Simulation summary

## GaP, V_Ga center, charge -2, spin 1/2, about C3v symmetry, nucleus: P with 3 Ga at 2.35 to 2.36 Å, with the most spin
PBEsol on HSE06 geometries results
remark: the isotropic part lacks core polarization; in a test radical the isotropic part was over 25% off the all-electron value
isotropic ³¹P hyperfine coupling a: 371 MHz
axial ³¹P hyperfine coupling b (A∥ = a + 2b): 155 MHz